V4SnC2S [No. 187] by DFT (r2SCAN) → bulk modulus B0 163 GPa
Hf3Ni4Bi2Sb2 [I-42m] by DFT (r2SCAN) → bulk modulus B0 115 GPa
Er6Mn23 [No. 225] by DFT (r2SCAN) → bulk modulus B0 70 GPa
Co2B2O5 [No. 2] by r²SCAN+U → bulk modulus B0 141 GPa
LiGa(NH2)4 [P21/c] by r²SCAN+rVV10 → bulk modulus B0 19 GPa
Rh3PtSn4 [No. 6] by DFT (r2SCAN) → bulk modulus B0 127 GPa
AgBSe2 [No. 2] by r²SCAN+rVV10 → bulk modulus B0 17 GPa
CuRhIrS4 [Imma] by DFT (r2SCAN) → bulk modulus B0 123 GPa
C14H10CoN6O4 [No. 9] by r²SCAN+rVV10 → bulk modulus B0 20 GPa
MgCdTeSe [No. 160] by r²SCAN+rVV10 → bulk modulus B0 45 GPa
Sc4Pt3Sn [No. 166] by DFT (r2SCAN) → bulk modulus B0 127 GPa
CsCl-type CoGa by DFT (r2SCAN) → bulk modulus B0 186 GPa
Pd5CdSe [No. 123] by DFT (r2SCAN) → bulk modulus B0 145 GPa
Ti4GeC2Se [P-6m2] by DFT (r2SCAN) → bulk modulus B0 166 GPa
Ta7Nb5 [No. 65] by DFT (r2SCAN) → bulk modulus B0 191 GPa
K3(B12H12)I [No. 166] by DFT (r2SCAN) → bulk modulus B0 16 GPa